DFT results

With LC-ωPBE-D3(BJ)/SMD//B3LYP-D4, we obtain for the HCl-assisted oxidation by H2O2 in water of the Si-Ge bond in a SiH(GeH3)(OH)-GeH3 cluster representing SiGe (+3 explicit H2O, [preassociated etchant] = 1 M, stepwise oxidation) (remark: this method missed its lab check; the change with temperature is unreliable; ωB97M-V's barriers for Ge and SiGe are far above those from measured etch rates) a log₁₀(k_TST/s⁻¹) per bond (80 °C, [preassociated etchant] = 1 M) of -5.2. With LC-ωPBE-D3(BJ)/SMD//B3LYP-D4, we obtain for In–As bond cleavage in In(OH)2(H2O)-AsH2 (a cluster model of InAs) by OH⁻ in aqueous solution (etchant at 1 mol/L, no additional explicit waters, hydrolysis path) (remark: this method missed its lab check; the change with temperature is unreliable; the metal has fewer neighbors than in many solids, so may react far more easily than its film; the metal may hold too few waters; with so few waters the barrier may be far off; ωB97M-V's barriers on metals are below measured ones) a log₁₀(k_TST/s⁻¹) per bond (80 °C, [etchant] = 1 M) of -2.5. With PBE0-D3(BJ)/SMD//B3LYP-D4, we obtain for water-induced Si–O bond scission in aqueous Si(OH)3-OSi(OH)2F (a molecular model of SiO2) (extra explicit H2O: 3, medium: pure water, mechanism: associative) (remark: this method missed its lab check; the change with temperature is unreliable) a decadic logarithm of the Eyring–Polanyi rate per bond in s⁻¹ at 80 °C in neat water of 0.8 and a decadic logarithm of the Eyring–Polanyi rate per bond in s⁻¹ at 160 °C in neat water of 1.1. Calculations on the aqueous cleavage of the Sc-O bond of Sc(OH)2(H2O)-OSi(OH)3 (a cluster model of a silicate of Sc) by F⁻ (3 further explicit waters, etchant at 1 mol/L, a path on which the metal first binds the new group) with PBE0-D3(BJ)/SMD//B3LYP-D4 (remark: this method missed its lab check; the change with temperature is unreliable; the metal has fewer neighbors than in many solids, so may react far more easily than its film; the metal may hold too few waters; ωB97M-V's barriers on metals are below measured ones; forms with a further bridge, which can be much lower, were left out) yield a log₁₀(k_TST/s⁻¹) per bond (80 °C, [etchant] = 1 M) of 6.9.